Calculated properties

Calculations on orthorhombic Bi₂TeO₆ (space group Cmce) with DFT-r2SCAN yield an average volume per atom of 13.4 Å³/atom.
With DFT-HSE06, we obtain for interstitial Au in ZnInGaO4 (space group R3m) (remark: further charges may be stable) a (+3/+1) level relative to the valence band maximum of 0.83 eV, a (+3/+1) level's depth below the conduction band minimum of 2.20 eV, a (+1/0) level relative to the valence band maximum of 3.00 eV and a donor ionization energy (+1/0) of 0.03 eV.
With DFT-HSE06, we obtain for the magnesium–sulfur complex (Mg_{Ga}–S_{O}) in beta-Ga₂O₃ (remark: Mg_Ga–S_O(+5) has rearranged away from the named sites; Mg_Ga–S_O(+5) may not be converged) a spin magnetic moment in the +5 charge state of 0 Bohr magnetons.
With DD-RSH-CAM, we obtain for Nb on Ti's site in cubic SrTiO3 (space group Pm-3m) (remark: The perfect crystal gains by a distortion that a defect or a carrier set off in another calculation, so it is probably unstable at 0 K, and these numbers are for the undistorted form) a (+1/0) level relative to the valence band maximum of 4.07 eV and a donor ionization energy (+1/0) of 0.20 eV.
With r2SCAN+rVV10, we obtain for a self-trapped electron in Ag3SbSe4 (space group Pmn21) (remark: no self-trapped carrier was found) an E_trap of 0.00 eV.
Calculations on the (111) surface of La3Ga2Sn3 (space group Cmcm) (ending in La over La and Ga) with DFT-r2SCAN yield a surface energy of 0.89 J m⁻².
With r2SCAN+rVV10, we obtain for the (101̄1) facet of rhombohedral TlBiTe₂ (space group R3̄m) (terminated by half a layer of Bi, with Te beneath, from the bulk band edges) an E_vac − E_CBM of 3.86 eV.
Calculations on a random alloy of CuAl0.125In0.875Se2 (space group I-42d) with DFT-HSE06 yield a theoretical VBM–CBM gap of 0.91 eV.